According to r2SCANh, tetragonal zinc thioaluminate (space group I-4) has a theoretical Eg of 4.29 eV. In the lab, ZnAl2S4 (layered hexagonal) shows a band gap of 4.36 eV.